DFT results

Calculations on a thin (110)-oriented layer of GaNbHf₂ (about 7 Å thick, with Al for the outermost Ga) with v2-sregTM yield a WF of 4.54 eV.
With r2SCAN+D3(BJ), we obtain for the (100) surface of H2V2O5 (C2/m) (17.9 Å film) a WF of 5.42 eV.
With r2SCAN+SOC, we obtain for WTa₅ (110) (P4/mmm, #123) (4.6 Å film) a WF of 4.68 eV.
With HSE06, we obtain for W₂La₃N₆ (101) (I4/mmm, #139) (11.7 Å film) a WF of 2.71 eV.
With rVV10, we obtain for a sheet of NdTe3 (Cmcm) (2 layers) (remark: doubtful) a WF of 5.23 eV.
With r2SCAN, we obtain for Sn₂InY₂ (100) (P4/mbm, #127) (7.7 Å film) a WF of 3.49 eV.
Calculations on Rh₄Zr₃Mg (112̄0) (R3̄m, #166) (11.4 Å film) with HSE06 yield a WF of 4.15 eV.
Calculations on FeB-type ZrGe (110) (3.4 Å film) with HSE06 yield a WF of 3.76 eV.
Calculations on Pd₂MgCa₂ (100) (Immm, #71) (10.8 Å film) with HSE06 yield a WF of 3.12 eV.
With r2SCAN, we obtain for the (001) surface of Nb2O2F3 (C2/c) (13.4 Å film) a WF of 4.09 eV.
Calculations on ordered Hf₁.₅Zr₀.₅Pd (110) (P4mm, #99) (4.6 Å film) with HSE06 yield a WF of 3.95 eV.
Calculations on Cu₂AgLa₈ (110) (C2/m, #12) (9.9 Å film) with PBEsol yield a WF of 2.75 eV.
Calculations on AlZrMg (101̄0) (P6̄2m, #189) (6.8 Å film) with mTASK yield a WF of 3.50 eV.
With r2SCAN, we obtain for a thin (001)-oriented layer of Pt₃RhNb (about 8 Å thick ({110} on the underlying tetragonal axes), with Ta for the outermost Nb) a WF of 5.05 eV.
With r2SCAN+D3(BJ), we obtain for an ultrathin sheet of VTiHfSe₆ (Cm, #8) (1 layer) a WF of 5.82 eV.
With PBEsol, we obtain for a (110) film of Ca3Pd2Au (about 7 Å thick, with Cu for the outermost Au) a WF of 3.15 eV.